Calculated properties

We ran HSE06 on orthorhombic CaCdZn2O4 (Amm2, orthorhombic) and found that its calculated direct band gap is 2.365 eV.